Computed values

r²SCAN run on NaNbB3H (Cmcm) finished: calculated electronic band gap = 0.00 eV